DFT results

compound; space group; method; vibrational free energy F_vib at T = 50 K [meV atom⁻¹]; vibrational free energy F_vib at T = 100 K [meV atom⁻¹]; vibrational free energy F_vib at T = 200 K [meV atom⁻¹]; vibrational free energy F_vib at T = 298 K [meV atom⁻¹]; vibrational free energy F_vib at T = 600 K [meV atom⁻¹]; vibrational free energy F_vib at T = 1000 K [meV atom⁻¹]
orthorhombic Ca₂ZnAs₂; Cmc2₁, No. 36; DFT-r2SCAN; 28; 24; 4; -26; -165; -408
olivine-type Ca₂SiS₄; -; DFT-r2SCAN; 45; 42; 28; 5; -107; -314
rocksalt RbBr; Fm-3m, No. 225; r2SCAN+rVV10; 11; 1; -36; -85; -279; -598
tetragonal AgAlSiO₄; I-4, No. 82; DFT-r2SCAN; 84; 82; 72; 55; -28; -191
orthorhombic LaFeSi₂; Cmcm, No. 63; DFT-r2SCAN; 39; 37; 22; -3; -120; -334
NaNiAsO4; R-3; r2SCAN+U; 67; 65; 54; 35; -58; -237
MnP-type RuP; -; DFT-r2SCAN; 46; 44; 31; 9; -100; -301
tetragonal CsNaTe; P4/nmm, No. 129; r2SCAN+rVV10; 15; 5; -28; -74; -259; -564
NiCo2F6; P42/mnm; r2SCAN+U; 51; 50; 39; 20; -79; -267
cotunnite-type SrH₂; Pnma, No. 62; DFT-r2SCAN; 107; 105; 96; 82; 13; -128
La2MnTiO6; P21/c; r2SCAN+U; 56; 54; 43; 24; -73; -258
FeB-type HfB; Pnma; DFT-r2SCAN; 62; 60; 49; 31; -63; -243